DFT results

magnesium telluride in I4/m; r2SCAN+rVV10; mean net atomic charge of Mg from Bader analysis: 1.61 e; mean net atomic charge of Te from Bader analysis: -1.61 e
LiMnGeO4 in Imma; r2SCAN+U; mean net atomic charge of Li from Bader analysis: 0.90 e; mean net atomic charge of Mn from Bader analysis: 1.81 e; mean net atomic charge of Ge from Bader analysis: 2.49 e; mean net atomic charge of O from Bader analysis: -1.30 e
C17H20N2 in P21; r2SCAN+rVV10; mean net atomic charge of C from Bader analysis: 0.10 e; mean net atomic charge of H from Bader analysis: 0.04 e; mean net atomic charge of N from Bader analysis: -1.25 e
AcHgIO6 in P312; r2SCAN; mean net atomic charge of Hg from Bader analysis: 1.12 e; mean net atomic charge of Ac from Bader analysis: 2.44 e; mean net atomic charge of I from Bader analysis: 3.64 e; mean net atomic charge of O from Bader analysis: -1.20 e